Computed values

Within DFT (LDA), SbVS4 (P-6m2) (without spin polarization) (remark: doubtful: it includes the strain energy of another functional's geometry) is found to have an energy relative to the ferromagnetically initialized configuration of -33.84 meV per V atom. TaVO4 (Cmmm) (no spin) was studied in DFT-PBE, where its energy relative to the ferromagnetically initialized configuration equals 497.4 meV per V atom. Within DFT-r2SCAN, VHfSSe3 (P3m1) ((10-10)-layered antiferromagnetic order) (remark: doubtful: it includes the strain energy of another functional's geometry) is found to have an energy relative to the ferromagnetically initialized configuration of 110.9 meV per V atom. calcite-type VBO3 (R-3c) ((0001)-layered antiferromagnetic order) was studied in WC (remark: doubtful: it includes the strain energy of another functional's geometry), where its energy relative to the ferromagnetically initialized configuration equals 127.1 meV per V atom. Within optB86b-vdW, HfNbV2O8 (P2) (without spin polarization) (remark: doubtful: it includes the strain energy of another functional's geometry) is found to have an energy relative to the ferromagnetically initialized configuration of 317.5 meV per V atom. Within DFT (LDA), Mg2VO4 (Fd-3m) (spins alternating (001) planes) (remark: doubtful: it includes the strain energy of another functional's geometry) is found to have an energy relative to the ferromagnetically initialized configuration of 30.38 meV per V atom. cubic perovskite PbVO3 ((111)-layered antiferromagnetic order) was studied in DFT-PBE (remark: doubtful), where its energy relative to the ferromagnetically initialized configuration equals 0.96 meV per V atom. Within r2SCAN+rVV10, V3S4 (C2/m) (without spin polarization) (remark: doubtful: it includes the strain energy of another functional's geometry) is found to have an energy relative to the ferromagnetically initialized configuration of 224.2 meV per V atom. VTaSe4 (P-6m2) ((10-10)-layered antiferromagnetic order) was studied in DFT-PBE (remark: doubtful: it includes the strain energy of another functional's geometry), where its energy relative to the ferromagnetically initialized configuration equals 79.83 meV per V atom. BiVS4 (P-6m2) (without spin polarization) was studied in DFT (LDA) (remark: doubtful: it includes the strain energy of another functional's geometry), where its energy relative to the ferromagnetically initialized configuration equals -57.49 meV per V atom. Within PBE+U, BaVO2S (Pmm2) (without spin polarization) (remark: doubtful: it includes the strain energy of another functional's geometry) is found to have an energy relative to the ferromagnetically initialized configuration of 453.0 meV per V atom. cubic perovskite SrVO3 (without spin polarization) was studied in DFT-r2SCAN (remark: doubtful), where its energy relative to the ferromagnetically initialized configuration equals 71.13 meV per V atom. V6GaSn (Pm-3) ((111)-layered antiferromagnetic order) was studied in DFT (LDA) (remark: doubtful: it includes the strain energy of another functional's geometry), where its energy relative to the ferromagnetically initialized configuration equals -0.73 meV per V atom. Within LDA+U, rutile VO2 (P42/mnm) (spins alternating (101) planes) (remark: doubtful: it includes the strain energy of another functional's geometry) is found to have an energy relative to the ferromagnetically initialized configuration of -274.4 meV per V atom. HfVN2 (P4/mmm) (without spin polarization) was studied in r2SCAN+rVV10 (remark: doubtful: it includes the strain energy of another functional's geometry), where its energy relative to the ferromagnetically initialized configuration equals 404.9 meV per V atom. LiLaVAs2 (Pmmm) (without spin polarization) was studied in DFT-r2SCAN (remark: doubtful: it includes the strain energy of another functional's geometry), where its energy relative to the ferromagnetically initialized configuration equals 699.6 meV per V atom. Within DFT-r2SCAN, HfVO4 (Pc) ((001)-layered antiferromagnetic order) (remark: doubtful: it includes the strain energy of another functional's geometry) is found to have an energy relative to the ferromagnetically initialized configuration of -7.40 meV per V atom. Within LAK, Li2VSe2 (P-4m2) ((110)-layered antiferromagnetic order) (remark: doubtful: it includes the strain energy of another functional's geometry) is found to have an energy relative to the ferromagnetically initialized configuration of 278.8 meV per V atom. NaLaVO4 (I4mm) (without spin polarization) was studied in revPBE, where its energy relative to the ferromagnetically initialized configuration equals 67.26 meV per V atom. Hf2VN3 (P21/m) (without spin polarization) was studied in revTPSS (remark: doubtful: it includes the strain energy of another functional's geometry), where its energy relative to the ferromagnetically initialized configuration equals 62.71 meV per V atom. Within r2SCAN+rVV10, InVTe4 (P-6m2) (without spin polarization) (remark: doubtful: it includes the strain energy of another functional's geometry) is found to have an energy relative to the ferromagnetically initialized configuration of 357.6 meV per V atom. In2V2O3S3 (C2) ((010)-layered antiferromagnetic order) was studied in PBE+U (remark: doubtful: it includes the strain energy of another functional's geometry), where its energy relative to the ferromagnetically initialized configuration equals -11.37 meV per V atom. Within revPBE, V2Sn2S7Se (Cm) (without spin polarization) (remark: doubtful: it includes the strain energy of another functional's geometry) is found to have an energy relative to the ferromagnetically initialized configuration of 47.59 meV per V atom. VNbO4 (I-4m2) ((101)-layered antiferromagnetic order) was studied in DFT-PBE (remark: doubtful: it includes the strain energy of another functional's geometry), where its energy relative to the ferromagnetically initialized configuration equals 94.56 meV per V atom. α-VSO5 (P4/n) (no spin) was studied in DFT-PBEsol, where its energy relative to the ferromagnetically initialized configuration equals 353.1 meV per V atom. Within LAK, W2V2Se3Te5 (P3m1) (without spin polarization) (remark: doubtful: it includes the strain energy of another functional's geometry) is found to have an energy relative to the ferromagnetically initialized configuration of 196.9 meV per V atom. VSi5C6 (P3m1) ((0001)-layered antiferromagnetic order) was studied in DFT (LDA) (remark: doubtful: it includes the strain energy of another functional's geometry), where its energy relative to the ferromagnetically initialized configuration equals -0.01 meV per V atom. CaVS3 (P4mm) ((100)-layered antiferromagnetic order) was studied in DFT-PBE (remark: doubtful), where its energy relative to the ferromagnetically initialized configuration equals -138.9 meV per V atom. Within PBE+U, VWO5 (Pmn21) (without spin polarization) (remark: doubtful: it includes the strain energy of another functional's geometry) is found to have an energy relative to the ferromagnetically initialized configuration of 879.7 meV per V atom. Within DFT-r2SCAN, CsVBr3 (P63/mmc) (without spin polarization) (remark: doubtful: it includes the strain energy of another functional's geometry) is found to have an energy relative to the ferromagnetically initialized configuration of 1899 meV per V atom. Within DFT (LDA), Tl2VCS (P-6m2) ((10-11)-layered antiferromagnetic order) is found to have an energy relative to the ferromagnetically initialized configuration of 9.65 meV per V atom. Within DFT-PBEsol, WVO4 (Cmmm) (spins alternating (001) planes) (remark: doubtful: it includes the strain energy of another functional's geometry) is found to have an energy relative to the ferromagnetically initialized configuration of -35.65 meV per V atom.